Calculated properties

Calculations on Ti₂Au₂C (space group R3̄m, no. 166) with PET-OMAD-S (machine-learned potential) yield a min. optical phonon freq. at Γ (imag. as negative) of 51.66 1/cm.
With PBEsol, we obtain for BaIr(112̄0) surface (space group R3̄m, no. 166) (4.4 Å film) an average nearest-neighbor distance ⟨dNN⟩ of 2.708 angstrom, a slab thickness between the outermost nuclei of 2.107 angstrom and a minimum nearest-neighbour distance of 2.385 angstrom.
Calculations on tetragonal YNbO₄(001) surface (space group I4₁/a, no. 88) (13.6 Å film) with r2SCAN yield a calculated smallest direct gap of 4.314 eV. In experiments on bulk YNbO4 (C2/c), the optical gap is 4.3 eV (luminescence excitation spectrum).
With PBEsol, we obtain for Y substituting for Pd in L12 FePd3 (space group Pm-3m) (1 in 24) an electronic density of states near the Fermi level (within about 0.4 eV) of 0.980 states/eV per atom, a spin polarization near EF of -55.36 % and a largest local magnetic moment (spin contribution) of 3.296 μB.
With HSE06, we obtain for CoCu₃Sn₆(001) surface (space group P2₁/c, no. 14) (4.6 Å film) a calculated E_gap of 0.00 eV.
With rVV10, we obtain for Cr substituting for Sb in SnSb2Te4 (space group R-3m) (1 in 8) a net magnetic moment of the simulation cell (spin only) of 3 μB and a largest local magnetic moment (spin contribution) of 3.124 μB.
Calculations on MoZn₃(111) surface (space group Pm3̄m, no. 221) (6.6 Å film) with PET-OMat-S (machine-learned potential) yield an E_surf of 1.68 J m⁻².
With PBEsol, we obtain for a neutral Cu interstitial in α-quartz SiO2 (space group P3121) (27-atom cell) a displacement d_max of the most displaced host atom of 0.642 angstrom.
With PET-OMat-S (machine-learned potential), we obtain for Al on the Pt site (Al(Pt)) in PtAg₃ (space group Pm3̄m, no. 221) (1 in 8) a substitutional energy of -0.41 eV.
Calculations on the (11-20) surface of InGaNAs (space group P3m1) (3.8 Å film) with r2SCAN yield a CBM depth below vacuum of 3.45 eV.
Calculations on WMoGe₂Si₂ (space group P4/mmm, no. 123) with rev-vdW-DF2 (remark: doubtful: it includes the strain energy of another functional's geometry) yield a formation enthalpy of -0.08 eV atom⁻¹.
With PBEsol+D3(BJ), we obtain for a neutral N vacancy (V(N)) in LiMgN (space group F4̄3m, no. 216) (48-atom cell) (remark: doubtful: the moment doesn't fit the electron count, so bands are partly filled on this k-mesh) a net magnetic moment of the simulation cell (spin only) of 0.776 μB and a largest local magnetic moment (spin contribution) of 0.051 μB.